[GGA-PBEsol] Ni3CoGe2Si2 [No. 6]: formation energy = -0.48 eV/atom
[LDA] CoSrAsO2 [No. 123] (remark: doubtful: it includes the strain energy of another functional's geometry): formation energy = -1.00 eV/atom